| Crystal | Symmetry | Case | Theory | Remark | Result |
|---|---|---|---|---|---|
| atomic O adsorbed on Ru(0001), with a quarter layer of O in hcp hollows (2×2) | - | coverage 0.99 per nm² | r²SCAN+rVV10 | a bond of the surface opens | Bader net charge on the adsorbed molecule or its fragments -0.90 e; change in work function on adsorption (ΔΦ) 0.19 eV; magnitude of the net Hirshfeld spin moment on the adsorbate 0.00 Bohr magnetons |
| added Li atom in a-La2Si2O7 | - | Fermi level at mid-gap | PBEsol on r²SCAN geometries | not checked against measurements; a learned potential made the glass | most stable charge state 1 e |
| regular network O atom close to the interface in model 2 of amorphous SiO2 on amorphous InGaZnO4 | - | 2.1 Å into the amorphous InGaZnO4 from interface 2, total charge +1, reaction: O-H → H on another O, sought towards the channel's middle | HISS + transition-state theory with a kT/h prefactor | one path at one site in one model; an end point may not be fully relaxed; the reactants have a lower arrangement; not checked against measurements | log10(k_f/s⁻¹) with zero-point energy correction at 125 °C 4.2; log10(k_f/s⁻¹) with zero-point energy correction at 400 °C 8.0 |
| •O=Hf2 center near the interface of a-HfO2 with single-layer WS2 | - | 1.2 Å into the amorphous HfO2 from interface 1 | HISS | one site in one model; the same calculation in HSE06 missed its lab check | (0/-1) charge transition level above the VBM of monolayer WS2 0.15 eV |
| tetragonal (P42/nmc) Hf0.5Zr0.5O2 with Yb on 6.25% of the cation sites and compensating vacancies on 1.56% of the O sites | - | stress-free, one quasi-random Hf15Zr15Yb2O63 cell | HSE06 | not checked against measurements | shortest axis of the pseudocubic unit cell 5.080 Å; intermediate axis length of the pseudocubic unit cell 5.086 Å; longest pseudocubic lattice parameter 5.171 Å |
| an interstitial O2 molecule in amorphous InGaZnO4 (cooled at 3 K/ps) | - | at a site beside a void where it rests at charge 0 as a triplet O2 molecule, with O bonded to Zn at 2.25 Å, and O bonded to In at 2.52 Å, Fermi level at the conduction band minimum, against O2 gas | r2SCAN | a learned potential made the glass; not checked against measurements, and a related check on crystals missed; without dispersion; one site in one model | formation energy of the defect in the 0 charge state 0.85 eV; formation energy of the defect in the -1 charge state 0.15 eV; formation energy of the defect in the -2 charge state -0.10 eV |
| bare RuAl(110) surface | - | C atom (bonded to 3 H and C; one of 4 alike) of intact adsorbed SiH3(NiPr2), coverage 1.00 per nm² | r²SCAN ΔSCF on r²SCAN+rVV10 geometries | not checked against measurements; at best metastable, as a reacted form is lower | initial-state C 1s CLS vs C bonded to 3 H and C in SiH3(NiPr2)(g), with the adsorbate-free surface work function Φ added 1.02 eV |
| RuF5 + AlH3 → RuHF4 + AlH2F ligand-exchange transition state in the gas phase | - | quartet path | ωB97X-D3(BJ) | - | imaginary frequency magnitude 47 cm⁻¹; net Hirshfeld charge on the first reactant moiety 0.25 e; spin density summed over the first reactant's atoms 2.98 |
| amorphous HfO2 surface with an OH density of 6.7 nm⁻² | - | MoO2Cl2 adsorbed on a full inhibitor layer of acetylacetone (enol) (bound by Hacac + OH* → C5H7O2* + H2O; 3.3 per nm²), 1.19 nm² cell | HSE06-D3(BJ)//r²SCAN+rVV10 | not checked against measurements; one patch of a glass that a learned potential made | energy change on adsorption of the intact molecule (negative if bound) -0.79 eV |
| nickel monoaluminide | Pm-3m, #221 | mode I cleavage on (310), cut between atomic planes 0.90 Å apart, with Ni and Al outermost on both sides | r2SCAN | r2SCAN probably overstates the clean faces' magnetism | maximum local magnetic moment at large rigid separation 0.30 Bohr magnetons |
| one Zn atom on free-standing graphene with a divacancy | - | - | RPBE on r²SCAN+rVV10 geometries | not checked against measurements; a trap on the path costs more to leave | permeation barrier across the sheet, referenced to the landing site 0.91 eV |
| gas-phase dissociation RuMeF⁺ → RuF + CH3⁺ | - | - | ωB97M-V//ωB97X-D3(BJ) | not checked against measurements; unsure, as CCSD(T) disagrees | 0 K dissociation energy 3.66 eV |
| amorphous In-Ga-Zn-O (In:Ga:Zn = 5:1:3) | - | O atom (bonded to 1 In and 3 Zn; 3.45 Å from the defect) at an O vacancy holding two H (charge +2; as one H on metal and a hydroxyl; the missing O was bonded to 3 In and 1 Zn; nearest metals In at 2.0 Å, In at 2.5 Å, In at 2.6 Å, Zn at 2.6 Å and In at 3.6 Å) | r2SCAN | such values missed their lab check; a learned potential made the glass | oxygen-17 quadrupolar coupling C_Q 3.12 MHz; EFG asymmetry parameter η 0.30 |
| amorphous Ga-Zn oxide (Ga:Zn = 5:1) | - | O atom (bonded to 2 Ga and 1 Zn; to 3 Ga and 1 Zn without the defect; 3.19 Å from the defect) at an O vacancy (charge 0; the missing O was bonded to 2 Ga and 2 Zn; nearest metals Zn at 1.6 Å, Ga at 1.6 Å, Zn at 2.2 Å, Ga at 2.3 Å and Ga at 3.2 Å) | HSE06 on r²SCAN geometries | such values missed their lab check; a learned potential made the glass | oxygen-17 quadrupolar coupling C_Q 5.38 MHz |
| palladium impurity at the CSL Σ9 (221)[1-10] symmetric tilt boundary in fcc copper | - | one solute atom per 0.77 nm² | RPBE | the same calculation in r2SCAN missed its lab check | solute segregation energy to the lowest-energy site from a substitutional site in bulk Cu (negative if bound) -0.07 eV |
| the gas-phase insertion SiH(CH3)3 + SiH2 → CH3SiH2SiH(CH3)CH3 | - | - | transition-state theory with Eckart tunneling on ωB97M-V//ωB97X-D3(BJ) | this method missed its lab check on rates; may be far slower at low pressure | log₁₀[k_∞(100 °C)/(cm³ molec⁻¹ s⁻¹)] -20.7; log₁₀[k_∞(200 °C)/(cm³ molec⁻¹ s⁻¹)] -19.3; log₁₀[k_∞(300 °C)/(cm³ molec⁻¹ s⁻¹)] -18.3; log₁₀[k_∞(400 °C)/(cm³ molec⁻¹ s⁻¹)] -17.6 |
| Si0.5Ge0.5(100)-(2×1), with one H on each dimer atom | - | etch step (*Ge)(*GeH)(*Si)SiH + Cl2(g) → (*Ge)(*Si)SiHCl + *GeHCl (Cl2 breaking the Si-Ge dimer bond), at a site where one Si atom starts bonded to H at 1.49, Si at 2.36, Ge at 2.40, Ge at 2.45 Å, 1.22 nm² cell | r²SCAN+rVV10 | one random arrangement of the alloy | silicon-chlorine distance in the transition-state geometry, for the bond that forms 4.67 Å; germanium-chlorine distance in the transition-state geometry, for the bond that forms 2.73 Å; Cl–Cl distance at the saddle point, bond broken by the reaction 2.26 Å; Si-Ge separation at the saddle point (bond broken in the reaction) 2.72 Å; lower bound on the imaginary frequency of the transition state 122 cm⁻¹ |
| gas-phase NH3 activation by Pt(CH2CHCH2)2 through oxidative addition to yield PtH(CH2CHCH2)2(NH2) | - | - | r²SCAN-D4//ωB97X-D3(BJ) | the same calculation in ωB97M-V missed its lab check on transition metals' reaction enthalpies | ΔH_r(T = 298 K) 106.1 kJ/mol |
| isolated neutral Be–Cu atom pair | - | lowest electronic state found, spin-unrestricted | scalar-relativistic r²SCAN | - | difference between the numbers of majority- and minority-spin electrons at 1.4 Å 1; difference between the numbers of majority- and minority-spin electrons at 1.5 Å 1; difference between the numbers of majority- and minority-spin electrons at 1.6 Å 1; difference between the numbers of majority- and minority-spin electrons at 1.8 Å 1 |
| gaseous CH3CH2CH2CH3 | - | 10 Pa in 100 Pa of N2 | unimolecular rate theory on PBE0-D3(BJ) | the same calculation in ωB97M-V missed its lab check on main-group rates; faster routes may be missing | log10 of an upper bound on the total one-step unimolecular decomposition rate in s⁻¹ at 100 °C -28.6; log10 of an upper bound on the total one-step unimolecular decomposition rate in s⁻¹ at 200 °C -18.2; log10 of an upper bound on the total one-step unimolecular decomposition rate in s⁻¹ at 300 °C -11.4; log10 of an upper bound on the total one-step unimolecular decomposition rate in s⁻¹ at 400 °C -6.7; temperature at which the upper bound on the total single-step unimolecular decomposition rate constant reaches 0.01 s⁻¹ 545 °C |
| the reaction Al(Me-amd)Cl* → Al(Me-amd)* + Cl* on Al/Sc-terminated Al3Sc(111) | - | Me-amd: N,N'-dimethylacetamidinate | rev-vdW-DF2 | this method puts whole depositions too far uphill | ΔE_r (each adsorbed species calculated separately) 0.23 eV |
| atomic Cl adsorbed on Si/Ti-terminated C54-TiSi2(131) (axes a < b < c) | - | - | rev-vdW-DF2 | this method missed its lab check on binding energies | harmonic free energy of adsorption at 10 Pa and 200 °C -3.33 eV; harmonic free energy of adsorption at 10 Pa and 300 °C -3.13 eV; harmonic free energy of adsorption at 10 Pa and 400 °C -2.93 eV |
| gaseous Ga(OEt) | - | name: ethoxogallium | binary-encounter-Bethe (BEB) theory on Hartree-Fock orbitals with an ωB97M-V threshold | not checked against measurements | total electron ionization (EI) cross-section maximum 9.95 Å²; electron energy at the ionization cross section maximum 78 eV |
| NiHCl on Ni(111) | - | - | r²SCAN+rVV10//rev-vdW-DF2 | the same calculation in rev-vdW-DF2 missed its lab check | formation energy relative to Ni(s) and HCl(g) -1.22 eV |
| gaseous CrCp | - | name: (cyclopentadienyl)chromium | ωB97M-V//ωB97X-D3(BJ) | not checked against measurements | vertical electron affinity EA_v 0.72 eV; EA (adiabatic) 0.79 eV; E(neutral) − E(anion) at the anion's equilibrium geometry 0.91 eV |
| P_Ta in TaSi2(10-12) (Si-terminated, site depth 0.8 Å) | - | P relaxes off the site | r²SCAN+rVV10 on rescaled rev-vdW-DF2 geometries | the same calculation in rev-vdW-DF2 missed its lab check on pure metals; reference state: metastable, as a structure with a displaced host atom lies lower | segregation energy E_seg with respect to the same type of site at a depth of 4.2 Å (negative if this site is favoured) -2.37 eV |
| NH3(ads) on Ir(111) with an initial acetylacetonate coverage of 1.9 per nm² | - | 1.61 nm² cell, acac: acetylacetonate | optB88-vdW//rev-vdW-DF2 | the same calculation in rev-vdW-DF2 missed its lab check on clean surfaces; the clean surface's cell may differ in width | ΔΔE_ads vs. clean surface (positive = weaker binding) -0.12 eV |
| amorphous SiO2 surface with an OH density of 4.1 nm⁻² | - | (tert-butyl)(dimethylamino)dimethylsilane adsorbed, 1.45 nm² cell | transition-state theory on ωB97M-V//r²SCAN+rVV10 | not checked against measurements; one patch of a glass that a learned potential made; the slab has a lower form | Arrhenius activation energy for molecular desorption (250 °C) 0.95 eV; base-10 logarithm of the rate constant for desorption of the intact molecule in s⁻¹ at 150 °C 8.0; base-10 logarithm of the rate constant for desorption of the intact molecule in s⁻¹ at 250 °C 10.2; base-10 logarithm of the rate constant for desorption of the intact molecule in s⁻¹ at 350 °C 11.7; base-10 logarithm of the rate constant for desorption of the intact molecule in s⁻¹ at 450 °C 12.7 |
| amorphous In-Ga mixed oxide with a molar In-to-Ga ratio of 1:1 | - | Ga atom (neighbours O at 1.84, 1.95, 2.02 and 2.06 Å; nearest metal Ga at 2.73 Å; 1.74 Å from the defect) with the most spin in its sphere at an O vacancy (charge +1; the missing O was bonded to 1 In and 2 Ga; nearest metals Ga at 1.7 Å, Ga at 1.8 Å, In at 2.5 Å, In at 3.5 Å and In at 3.8 Å) | HSE06 on r²SCAN geometries | not checked against measurements; a learned potential made the glass; this method's Ga and In couplings were 30 to 70% too small in two measured radicals; the isotropic part lacks core polarization; this form is never the stable one in HSE06 | ⁶⁹Ga isotropic hyperfine coupling constant 1375 MHz; smallest-magnitude principal value of the ⁶⁹Ga hyperfine tensor 1317 MHz; ⁶⁹Ga hyperfine tensor eigenvalue of second-largest magnitude 1318 MHz; principal ⁶⁹Ga hyperfine coupling constant of largest magnitude 1489 MHz |
| HF2⁻-mediated Si–Ge bond scission in the SiGe model cluster SiHF2-GeH3 in water | - | 3 further explicit waters, etchant at 1 mol/L, associative path | r²SCAN-D4/SMD//B3LYP-D4 | this method missed its lab check; in ωB97M-V/SMD it lies below a neighboring minimum, so is no barrier from that side | ΔG of TS1 for Si-F bond formation at 25 °C with respect to the separate reactants 21.1 kJ/mol; free energy of the H-transfer transition state TS4 relative to the isolated reactants at 25 °C -22.3 kJ/mol |
| tBuOH adsorbed on amorphous Al2O3 with 7.2 OH per nm² | - | coverage 0.90 per nm², intact | r²SCAN+rVV10 | not checked against measurements; one small patch, and a learned potential made the glass; the surface is metastable, as it has a lower form | binding energy to the surface (negative if bound) -1.20 eV |
| Si32P4O74 model of phosphosilicate glass with one phosphorus atom per eight silicon atoms | - | one NO molecule, at one cell's bottleneck, in a ring of 9 Si, 1 P and 10 O atoms, centred 1.48 Å from the nearest atom of the undisturbed glass, closest contact N to O 2.53 Å | transition-state theory on r²SCAN+rVV10 | not checked against measurements; the glass is a bond-switching model; the search can miss sites where the gas takes an electron or reacts; uncertain by an order of magnitude or more; a real film may be far more permeable | base-10 logarithm of the gas permeability of that cell in mol/(m·s·Pa) at 25 °C in the dilute limit -27.6; base-10 logarithm of the gas permeability of that cell in mol/(m·s·Pa) at 200 °C in the dilute limit -23.2; base-10 logarithm of the gas permeability of that cell in mol/(m·s·Pa) at 400 °C in the dilute limit -20.9; base-10 logarithm of the gas permeability of that cell in mol/(m·s·Pa) at 900 °C in the dilute limit -18.4 |